Simulation summary

formula, symmetry, case, method, remark, result, measured
CH10AlFN2O6P2, No. 63, vacant F site, r²SCAN+rVV10 with HSE06 band edges, further charges may be stable, transition level ε(0/+) measured from the VBM 5.33 eV; transition level ε(0/+) measured down from the CBM 2.01 eV; transition level ε(-/0) measured from the VBM 5.96 eV; transition level ε(-/0) measured down from the CBM 1.38 eV, -
In5Bi3S12, No. 12, "N dopant on a S site, site 4i at 0.19 0 0.35", r²SCAN with HSE06 band edges, further charges may be stable, "zero-phonon line energy E_ZPL for capture of an electron by the defect with charge 0 1.54 eV; E_rel (e⁻ capture at q = 0) 0.66 eV; avg. phonon energy (e⁻ capture at q = 0) 23 meV; lower bound on the electron–phonon coupling strength (Huang–Rhys S) for electron capture at defect charge 0 28.9; classical electron capture barrier ΔEb (initial charge 0) 0.29 eV; free-to-bound emission peak (radiative electron capture, initial q = 0) 0.88 eV", -
beta-Ga2O3, C2/m, C on O's site next to C on O's site, r2SCAN, -, transition level ε(+/2+) measured from the VBM 1.92 eV; transition level ε(-/+) measured from the VBM 2.07 eV; transition level ε(2-/-) measured from the VBM 2.69 eV, -
delafossite-type TaCuN2, -, "(01-15) slab, top layer a half-occupied layer of Cu, then TaN2", r2SCAN, -, outward relaxation of surface Cu atoms relative to the slab center -0.72 angstrom, -
Ge-I, -, vacancy–H defect pair (Va_Ge–H_i), r2SCAN, -, "association energy ((Va_Ge-H_i)^{×} from Va_Ge′ + H_i^{•}, positive if bound) 1.68 eV; association energy ((Va_Ge-H_i)′ from Va_Ge′′ + H_i^{•}, positive if bound) 1.87 eV; association energy ((Va_Ge-H_i)′′ from Va_Ge′ + H_i′, positive if bound) 1.93 eV; association energy ((Va_Ge-H_i)′′′ from Va_Ge′′ + H_i′, positive if bound) 1.70 eV", -
MnCa5O6, No. 12, "(101) slab, top layer MnCa5O6, then MnCa5O6, from the bulk band edges", HSE06, -, ionisation energy 4.16 eV, -
BaSi6ON8, No. 44, "C dopant on a N site, site 4d at 0 0.31 0.81, in the growth that favours it most", r²SCAN with HSE06 band edges, further charges may be stable, formation energy with the Fermi level at midgap 0.90 eV, -
c-BN, -, O dopant on a N site, HSE06, further charges may be stable, transition level ε(0/+) measured from the VBM 5.49 eV; transition level ε(0/+) measured down from the CBM 0.31 eV, "BN (h-BN, P63/mmc): defect level below the conduction band 0.6 eV (for O, donor, O on N site); BN (hexagonal, P63/mmc): defect level below the conduction band 0.56 eV (for O, donor, O on N site, temperature-dependent resistivity)"
Ni2Si0.125Ge0.875O4, Fd-3m, random alloy, r²SCAN+U, -, mean magnitude of ms(Ni) inside atomic spheres 1.70 μB; mean magnitude of ms(O) inside atomic spheres 0.07 μB, -
UNa2F6, No. 147, "(10-10) slab, top layer a half-occupied layer of Na, then 2 F, from the bulk band edges", HSE06, -, ionisation energy 5.95 eV, -
RhBO3, No. 167, "(10-14) slab, top layer O, then RhBO, from the bulk band edges", HSE06, -, electron affinity 4.43 eV, -
WSeS, No. 187, "(0001) slab, top layer S, then W, from the bulk band edges", r²SCAN+rVV10, -, electron affinity 4.36 eV, -
Be2ZnSe3, No. 9, "vacant Be site, site 4a at 0.0 0.25 0.5", r²SCAN with HSE06 band edges, -, number of unpaired electrons per defect of charge -1 1; number of unpaired electrons per defect of charge -2 0.00, -
Ca2SrBa3Te6, No. 12, "(512) slab, top layer BaCaTe2 (out of Ca2SrBa3Te6), then Ba2Ca2Te4 (out of Ca2SrBa3Te6) and Ca2SrBa3Te6, from the bulk band edges", r²SCAN+rVV10, -, ionisation energy 4.57 eV, -
CaAgBi, P63mc, "(0001) surface, ending in Ca over Bi", r²SCAN+rVV10, -, vacuum work function 2.77 eV, -
ErNiC2, Amm2, "neutral C vacancy, C-rich", r2SCAN, -, E_f 1.82 eV, -
YOF, No. 62, "(101) slab, top layer F, then F, from the bulk band edges", HSE06, -, electron affinity 0.68 eV, -
TlZnSm, No. 194, "(11-21) slab, top layer a half-occupied layer of Sm, then ZnTl", r2SCAN, -, surface formation energy 1.16 J m-2, -
BiHSe2O6, No. 9, "vacant O site, site 4a at 0.22 0.33 0.62", r²SCAN+rVV10 with HSE06 band edges, further charges may be stable, transition level ε(+/2+) measured from the VBM 1.48 eV; transition level ε(+/2+) measured down from the CBM 3.40 eV; transition level ε(0/+) measured from the VBM 2.00 eV; transition level ε(0/+) measured down from the CBM 2.88 eV, -
NbP, No. 109, dilute Hf solute, r2SCAN, it replaces Nb, enthalpy of solution at saturation 0.56 eV; solute relaxation volume 4.0 Å³ per solute atom, -
InZn3CuS5, No. 1, "Mg dopant on an In site, site 1a at 0.5 0.06 0.8, in the growth that favours it most", r²SCAN with HSE06 band edges, -, "formation energy (charge 0, Fermi level at VBM) 1.00 eV; formation energy (charge -1, Fermi level at VBM) 1.14 eV", -
Ba3TeS2, No. 164, "(10-11) slab, top layer a half-occupied layer of Ba, then S, Ba and Te", r²SCAN+rVV10, -, outward relaxation of surface Ba atoms relative to the slab center -0.27 angstrom, -
Ga7InN8, No. 8, "vanadium dopant on a Ga site, site 4b at 0.25 0.25 0.5, in equilibrium with the phases into which the crystal would decompose", r²SCAN with HSE06 band edges, further charges may be stable, "formation energy (charge +2, Fermi level at VBM) -2.10 eV; formation energy (charge +1, Fermi level at VBM) -0.79 eV; formation energy (charge 0, Fermi level at VBM) 1.32 eV", -
21R-SiC, R3m, interstitial C, r²SCAN with HSE06 band edges, -, zero-phonon line energy E_ZPL for capture of a hole by the defect with charge 0 1.59 eV; relaxation energy for hole capture in charge state 0 0.38 eV; average phonon energy ⟨ħω⟩ for hole trapping at a defect of charge 0 117 meV; lower-bound estimate of the Huang–Rhys parameter S for hole trapping in charge state 0 3.3; classical energy barrier for hole capture by multiphonon emission at charge 0 0.96 eV; vertical emission energy for radiative hole capture by the 0 state 1.21 eV, -
La2SiO5, No. 15, "Zr dopant on a La site, site 8f at 0.15 0.12 0.83", r²SCAN with HSE06 band edges, -, zero-phonon line energy E_ZPL for capture of a hole by the defect with charge 0 5.34 eV; relaxation energy for hole capture in charge state 0 1.08 eV; average phonon energy ⟨ħω⟩ for hole trapping at a defect of charge 0 68 meV; lower-bound estimate of the Huang–Rhys parameter S for hole trapping in charge state 0 16.0; classical energy barrier for hole capture by multiphonon emission at charge 0 4.18 eV; vertical emission energy for radiative hole capture by the 0 state 4.26 eV, -
BaGeTeO6, No. 149, vacant Te site, r²SCAN with HSE06 band edges, -, transition level ε(2+/3+) measured from the VBM 0.92 eV; transition level ε(2+/3+) measured down from the CBM 4.11 eV; transition level ε(+/2+) measured from the VBM 2.13 eV; transition level ε(+/2+) measured down from the CBM 2.89 eV; transition level ε(0/+) measured from the VBM 2.37 eV; transition level ε(0/+) measured down from the CBM 2.66 eV, -
TaHf3N, No. 221, "(110) slab, top layer a half-occupied layer of Hf, then HfTaN", r2SCAN, -, vacuum work function 3.17 eV, -
As2Te2S, No. 166, "(10-17) slab, top layer Te, then As, from the bulk band edges", r²SCAN+rVV10, -, ionisation energy 5.18 eV, -
InAsS3, No. 62, Dy dopant on an In site, r²SCAN+rVV10 with HSE06 band edges, 4f levels left out, transition level ε(0/2+) measured from the VBM 0.23 eV; transition level ε(0/2+) measured down from the CBM 1.42 eV, -
GaSc3C, No. 221, "(110) slab, top layer a half-occupied layer of Sc, then ScGaC", r2SCAN, -, directionally averaged tensile surface stress 1.3 N/m, -
Ta5B6, No. 65, -, r2SCAN, -, nearest-neighbour spacing d(B–B) 1.80 angstrom; shortest Ta–B bond length 2.36 angstrom, -
GaInZnO4, No. 160, Ge dopant on an In site, HSE06, -, transition level ε(0/+) measured from the VBM 3.00 eV; transition level ε(0/+) measured down from the CBM 0.03 eV, -